| compound | case | functional | min. O-Hf bond distance [Å] | length of the longest oxygen–hafnium bond [Å] |
|---|---|---|---|---|
| hydroxylated (-111) surface of monoclinic HfO2 with 2.3 terminal and 2.3 bridging OH groups per nm² | surface O atom (bonded to 3 Hf; 2.0 Å below the surface's top heavy atom; one of 3 alike) | r2SCAN+rVV10 | 2.05 | 2.13 |